## NaCl, +1% uniaxial strain along [001]
PET-MAD-S 1.6 (machine-learned potential) results
softest optical mode frequency at q = 0 (negative if unstable): 158.4 cm-1

## SiGe [R-3m]
MACE-MPA-0 (machine-learned potential) results
softest optical mode frequency at q = 0 (negative if unstable): 84.60 cm-1